| Crystal | Space group | Theory | Formation energy from the elements [eV/atom] |
|---|---|---|---|
| PtCrGeO6 | P42nm | DFT-r2SCAN | -1.5 |
| Ta3MoS6 | P6322 | DFT-r2SCAN | -1.1 |
| cubic Laves phase TiBe2 | - | DFT-r2SCAN | -0.3 |
| La5AgGa4 | P4/mmm | DFT-r2SCAN | -0.6 |
| Y5CuAl4 | P4/mmm | DFT-r2SCAN | -0.4 |
| RbSi | I41/acd | DFT-r2SCAN | -0.1 |
| Pd6Cu2Ag | P-6m2 | DFT-r2SCAN | 0.0 |
| Rb2NiPt2S4 | Fmmm | r2SCAN+rVV10 | -0.9 |
| Ti2PdIn | P4/mmm | DFT-r2SCAN | -0.4 |
| Ba3CeTiS6 | R-3c | r2SCAN+rVV10 | -2.3 |
| C7H8N2S | P21/c | r2SCAN+rVV10 | 0.0 |
| CsFeScTe3 | P21/m | r2SCAN+rVV10 | -1.0 |
| colusite Cu13TiSb3S16 | - | DFT-r2SCAN | -0.4 |
| AmI2·2H2O | C2/c | DFT-r2SCAN | -1.3 |
| La2Pt3P | Fmmm | DFT-r2SCAN | -1.3 |
| Rb2KPu2O7 | I4/mmm | DFT-r2SCAN | -2.6 |
| Pd8SiBi2 | C2/m | DFT-r2SCAN | -0.3 |
| Ba2NiPoO6 | C2/m | r2SCAN+U | -2.0 |
| Ba3Pd8Ag | R3m | DFT-r2SCAN | -0.5 |
| BaSi6 | Im-3m | DFT-r2SCAN | -0.1 |
| Y5IrS4 | I4/mmm | DFT-r2SCAN | -2.0 |
| Ba2IrAuGe | P4/nmm | DFT-r2SCAN | -0.7 |
| solid ethanol (C2H6O) | Pc | r2SCAN+rVV10 | -0.4 |
| CaMg2CrN4 | Pmn21 | DFT-r2SCAN | -1.0 |
| Hf2GaSb3 | P-4m2 | DFT-r2SCAN | -0.5 |
| MnTi5(PO4)6 | P1 | r2SCAN+U | -2.8 |
| V2IrGe | P21/m | DFT-r2SCAN | -0.4 |
| Li3YBr4Cl2 | C2 | r2SCAN+rVV10 | -2.0 |
| Pd2AgAu3 | P4/mmm | DFT-r2SCAN | -0.1 |
| Hf4Ag3Au | P4mm | DFT-r2SCAN | -0.2 |
| Sc2MnNi9 | P4/mmm | DFT-r2SCAN | -0.3 |
| Cs2Cu3HgF12 | C2/m | DFT-r2SCAN | -2.1 |